r2SCAN + spin-orbit coupling gives holes in lutetium copper oxide (LuCuO₂) (No. 194) a Seebeck coefficient at 300 K (doping 1e+18 per cm³) of 817 μV/K, a Seebeck coefficient at 300 K (doping 1e+19 per cm³) of 619 μV/K, a Seebeck coefficient at 300 K (doping 1e+20 per cm³) of 420 μV/K and a Seebeck coefficient at 300 K (doping 1e+21 per cm³) of 222 μV/K.
r²SCAN gives Gd2S3 (Pnma) (at 600 K) a frequency below which heat is carried (50%) of 49 cm-1 and a frequency below which heat is carried (90%) of 128 cm-1.
r²SCAN gives lanthanum cobalt nickel arsenide (LaCoNiAs₂) (No. 129) a phonon energy below which half of the resistivity at 77 K lies of 9.2 meV.
r²SCAN gives tin(II) chloride phosphate (No. 40) (remark: signs depend on the cell's orientation) an ions' part of the Pockels coefficient (r23) of -5.35 pm/V, an ions' part of the Pockels coefficient (r13) of -2.34 pm/V, an ions' part of the Pockels coefficient (r51) of 1.34 pm/V, an ions' part of the Pockels coefficient (r33) of -1.15 pm/V and an ions' part of the Pockels coefficient (r42) of -0.18 pm/V.